First-principles data

[HSE06] a-InGaZnO₄ + 1 H2O (incorporated molecularly or as 2 OH), at a site beside a void where it rests at charge 0 as two hydroxyls, with O bonded to Ga at 1.96 Å, Zn at 2.12 Å, In at 2.40 Å, and O bonded to Ga at 1.98 Å, Zn at 1.99 Å, Fermi level at the conduction band minimum, against water vapour (remark: a learned potential made the glass; not checked against measurements, and a related check on crystals missed; without dispersion; one site in one model): formation energy (charge 0) = -0.79 eV
[rev-vdW-DF2] CH₃C(O)O adsorbed on the Ru (101̄5) facet (remark: this method missed its lab check): formation energy (against CH4(g), H2O(g) and H2(g)) = 0.33 eV
[r2SCAN] vacant Mo site on the (110) facet of bcc Mo, larger surface supercell with 126 sites in total, non-reconstructed (remark: not checked against measurements): formation energy (against the bulk) = 1.55 eV
[optB88-vdW//rev-vdW-DF2] SiF₃ adsorbed on the Rh (211) facet (remark: the same calculation in rev-vdW-DF2 missed its lab check): formation energy (against HF(g), SiH4(g) and H2(g)) = -5.24 eV
[optB88-vdW//rev-vdW-DF2] Ir(cyclo[CCHCHCHCH])(cod) adsorbed on Ir(111), cod: 1,5-cyclooctadiene (remark: the same calculation in rev-vdW-DF2 missed its lab check): formation energy (against Ir(s), CH4(g) and H2(g)) = 10.86 eV